Crystal & System & Functional & Remark & Result \\
\hline
adsorbed cyclo-C(CH$_2$CH$_3$)CH$_2$CH$_2$CHCHCH on the (321) surface of molybdenum & - & detailed balance with unit sticking on optB88-vdW//rev-vdW-DF2 & the same calculation in rev-vdW-DF2 missed its lab check on binding energies & log10(k$_d$/s⁻¹) for desorption at 200 °C -11.8; log10(k$_d$/s⁻¹) for desorption at 300 °C -6.4; log10(k$_d$/s⁻¹) for desorption at 400 °C -2.7 \\
amorphous oxide with a metal composition of In:Ga:Zn = 3:1:2 & Zn atom (neighbours O at 1.98, 2.00, 2.01 and 2.06 Å; H at 1.84 Å; nearest metal In at 2.91 Å; 1.84 Å from the defect) at interstitial H (charge 0; as H on metal; nearest metals Zn at 1.8 Å, In at 2.3 Å, In at 2.8 Å, Zn at 3.0 Å and Ga at 3.1 Å) & LAK on r²SCAN geometries & a learned potential made the glass; the structure isn't a minimum in HSE06; the isotropic part lacks core polarization; this form is never the stable one in HSE06 & isotropic part of the ⁶⁷Zn hyperfine interaction -44.7 MHz; principal value of A(⁶⁷Zn) with the smallest magnitude -32.5 MHz; principal ⁶⁷Zn HFCC (middle in magnitude) -46.9 MHz; largest-magnitude principal value of the ⁶⁷Zn hyperfine tensor -54.6 MHz \\
amorphous InGaZnO$_4$ with a low mass density of 5.24 g cm⁻³ & In atom (bonded to 5 O; 2.65 Å from the defect) at interstitial H (charge -1; as a hydroxyl; nearest metals Zn at 2.5 Å, In at 2.7 Å, Zn at 2.7 Å, Ga at 3.0 Å and Zn at 3.2 Å) & DFT-r2SCAN & not checked against measurements; a learned potential made the glass; metals trap two of the electrons, and in HSE06 such forms are almost never as stable as charge +1; includes a lasting rearrangement of the glass; without the cell's charged background, about 0.2 eV higher per unit of positive charge; with the core hole its sign may differ & initial-state In 1s core-level shift (CLS) from the mean In binding energy in the defect-free film -0.25 eV; initial-state In 1s core-level binding energy shift relative to the same atom in the defect-free structure 0.18 eV \\
sublimation 1/2 In2(mmp)2(Me)4(s) → InC7H17O2(g) & molecular crystal, SG P21/c, 2 f.u./primitive cell & r²SCAN-D4//rev-vdW-DF2 & the same calculation in rev-vdW-DF2 missed its lab check on differences between like compounds & static energy of sublimation ΔE$_{sub}$, phonons and molecular vibrations excluded 145.2 kJ/mol; ΔH$_{subl}$ at 298 K (est., static energy less 2RT) 140.3 kJ/mol \\
amorphous SiO$_2$ surface bearing 4.1 OH groups per nm² & reaction O-H* + Ru(EtCp)2 → O-Ru(EtCp)* + EtCpH (Ru(EtCp)2 = bis(ethylcyclopentadienyl)ruthenium) at a full inhibitor layer of benzotriazole (bound by benzotriazole + OH* → C6H4N3* + H2O; 2.1 per nm²), less one molecule per cell,, 1.45 nm² supercell & ωB97M-V//r²SCAN+rVV10 & not checked against measurements; one patch of a glass that a learned potential made; the reference layer relaxed to a lower form; the slab has a lower form & E$_{TS}$ − E(separated reactants) 1.05 eV; E$_{TS}$ − E$_{IS}$, with the adsorbed state as initial state (IS) 2.06 eV; E(adsorbed products) − E(separated reactants) 0.35 eV; reaction energy to the fully separated products, referenced to the separated reactants 1.54 eV \\
gas-phase ion-pair formation e⁻ + SnCl2(thf) → SnCl2⁻ + THF⁺ + e⁻ & thf: tetrahydrofuran & r²SCAN-D4//ωB97X-D3(BJ) & not checked against measurements & 0 K thermochemical limit for the reaction 8.14 eV \\
gas-phase formation of Ti(C$_2$H$_5$)Br$_3$ and Al(C$_2$H$_5$)$_2$Br from TiBr$_4$ and Al(C$_2$H$_5$)$_3$ via ligand exchange & - & PBE0-D3(BJ)//ωB97X-D3(BJ) & not checked against measurements & enthalpy of the singlet transition state for step 1 of 2 relative to the separated reactants at 298 K -22.8 kJ/mol \\
CH$_3$CH$_2$C* dissociation to CH$_3$CHC* + H* on Si-terminated PtSi(011) (cell axes ordered b < a < c) & - & harmonic transition-state theory on rev-vdW-DF2 & this method missed its lab check on barriers; the surface itself rearranges & log10 of the forward rate coefficient in s⁻¹ at 200 °C 5.9; log10 of the forward rate coefficient in s⁻¹ at 300 °C 7.1; log10 of the forward rate coefficient in s⁻¹ at 400 °C 7.9; log10 of the site-normalized backward rate constant in s⁻¹ at unit coverages, 300 °C 3.9 \\
freestanding ZrO$_2$ membrane with (110) faces and 16 cation layers, derived from the polar oIII polymorph (Pca2_1) & polar c axis, bare surfaces & PBEsol on r²SCAN+rVV10 geometries & not checked against measurements & surface energy per unit area (mean of both faces) 1.53 J/m2; energy with respect to the bulk monoclinic (P21/c) phase 273.7 meV per cation; total energy of the corresponding bulk phase relative to the bulk m-phase (P21/c) 52.3 meV per cation; unsigned vacuum potential jump ΔV$_{vac}$ between opposite faces 0.02 eV \\
amorphous Si3N4 with 4.3 NH2 and 4.3 NH per nm² & reaction N-H* + Ru(tmm)(CO)3 → N-Ru(CO)3(tmm·H)* (Ru(tmm)(CO)3 = tricarbonyl(trimethylenemethane)ruthenium) at a full inhibitor layer of butylamine (bound by BuNH2 → C4H11N*; 1.7 per nm²), 1.16 nm² cell, gas at 10 Pa & transition-state theory on HSE06-D3(BJ)//r²SCAN+rVV10 & not checked against measurements; a higher saddle may lie on the way; an unconfirmed saddle; its edge-sharing tetrahedra may be unusually reactive; one patch of a glass that a learned potential made; other bonds change too; the product can fall back, so it assumes a further step that takes 1 s; the slab has a lower form; with estimated vibrations & log10 of net reaction events per site per second at 150 °C, disregarding competing reactions -9.4; log10 of net reaction events per site per second at 250 °C, disregarding competing reactions -7.9; log10 of net reaction events per site per second at 350 °C, disregarding competing reactions -7.5 \\
polar orthorhombic (Pca21) HfO2 with Mg on 6.25% of the cation sites and compensating vacancies on 3.12% of the O sites & (001) film at 0% biaxial strain, one quasi-random Hf30Mg2O62 cell & r²SCAN+rVV10 & - & Q$_{Bader}$(Mg), mean 1.77 e; Q$_{Bader}$(Hf), mean 2.72 e; Q$_{Bader}$(O), mean -1.38 e \\
rutile TiO2 with 2 Al for Ti and 1 O vacancy in 8 formula units & lowest arrangement found, (001) film at +2% biaxial strain, space group Cm & DFT (LDA) & not checked against measurements & ΔE$_{strain}$ relative to the unstrained structure 23.2 meV per formula unit; mean in-plane stress σ$_∥$ (tension positive) 5.9 GPa \\